| crystal | space group | case | functional | result | expt. |
|---|---|---|---|---|---|
| SrCaAs2 | P-62m | - | r2SCAN, of the electrons alone, at long wavelengths | optical birefringence 0.786; index of refraction 2.776 | - |
| spinel Y2CdS4 | Fd-3m | - | r²SCAN | ρ 3.90 g/cc; E_compound − E_competing phases -2 meV/atom; cohesive energy Ec 4.97 eV/atom | density = 3.94 g/cm³ (spinel, X-ray density) |
| PbPtF8 | P1 | - | r²SCAN | ΔEf -1.7 eV/atom | - |
| KLiPtS3 | Cmcm | - | r²SCAN | mean atomic volume 20 Å³/atom | - |
| BeNF7 | R3m | - | the Bethe-Salpeter equation for an X-ray absorption spectrum (on r2SCAN's bands) | σ_abs at the first Be K-edge XAS peak (BSE) 6.300 Mb | - |
| Ti2Nb3Tc | P4/mmm | - | r²SCAN | ρ 7.79 g/cc; cohesive energy Ec 5.97 eV/atom; total DOS at the Fermi energy 1.175 per eV per atom | - |
| CsScS3 | P2_1/c | temperature: 300 | Boltzmann equation in PET-MAD, on a structure that the potential relaxed and DFT didn't | ratio of coherences' conductivity κC to total lattice thermal conductivity at 300 K (Boltzmann equation, machine-learned force field) 12 %; 4ph share of the total scattering rate of heat-carrying phonons at 300 K (phonon BTE with an ML potential) 13 %; phonon mean free path at 50% cumulative lattice thermal conductivity at 300 K (BTE, machine-learning potential) 7.0 nm | - |
| Ba2Y5Mg6 | I4/mmm | - | r²SCAN | frequency of the highest optical mode at q = 0 neglecting LO–TO splitting 222 cm-1; lowest optical phonon frequency 31 cm-1; frequency ω for in-phase motion of barium and its periodic copies 59 cm-1 | - |